## zinc-blende GaAs in F-43m, interstitial P, charge -1
DFT-HSE06 results
remark: from a small supercell, whose images affect the defect strongly
on-site force constant of P (softest direction): 6.3 eV/Å²
on-site force constant of P (intermediate direction): 12.3 eV/Å²
on-site force constant of P (stiffest direction): 18.3 eV/Å²